Simulation summary

When TaNbS4 (space group #1) is calculated with rev-vdW-DF2, the mean density of states in a window of roughly ±0.4 eV centred on EF is 0.667 states/eV per atom and the relative energy E_rel (reference: Pm ordering) is 0.407 meV atom⁻¹.
When BaMn2As2O (space group P4/mmm) (spins parallel) is calculated with GGA-PBEsol, the mean density of states in a window of roughly ±0.4 eV centred on EF is 0.572 states/eV per atom, the spin polarisation in the vicinity of the Fermi level is -30.23 % and the largest local spin magnetic moment μ_spin is 3.068 μB.
We ran GGA-PBEsol on TiNb2AlC2 (space group #194) (+3.38% shear strain between [1-100] and [0001]) and found that its mean density of states in a window of roughly ±0.4 eV centred on EF is 0.302 states/eV per atom, its energy difference ΔE with respect to the unstrained lattice is 7.269 meV atom⁻¹ and its tangential stress is 5.354 GPa.
When SrCoNi3O8 (space group R-3m) is calculated with GGA-PBEsol, the mean density of states in a window of roughly ±0.4 eV centred on EF is 0.585 states/eV per atom, the spin polarisation in the vicinity of the Fermi level is 32.75 %, the GH is 41.79 GPa, the Hill-averaged Young's modulus is 109.9 GPa, the second-order elastic constant C11 is 241.7 GPa and the second-order elastic constant C12 is 100.3 GPa.
When TaW3Se8 (space group #44) is calculated with r2SCAN+rVV10, the mean density of states in a window of roughly ±0.4 eV centred on EF is 0.255 states/eV per atom.
When Si2CP4 (space group #41) is calculated with GGA-PBEsol, the mean density of states in a window of roughly ±0.4 eV centred on EF is 0.151 states/eV per atom.
We ran GGA-PBEsol on Pt3AuSb8 (space group #148) and found that its mean density of states in a window of roughly ±0.4 eV centred on EF is 0.307 states/eV per atom.
When Ag5SbO4Te (space group #129) is calculated with TM, the mean density of states in a window of roughly ±0.4 eV centred on EF is 0.082 states/eV per atom.